Computed values

BaCuSnO4 [I4mm], at 8 GPa by PET-OMAD-S (machine-learned potential) -> V/N 13 Å³ per atom
CuZr [Cm], +1.5% biaxial strain in the (001) plane by MACE-MPA-0 (machine-learned potential) -> strain energy 2.513 meV atom⁻¹, average in-plane stress (tensile positive) 1.434 GPa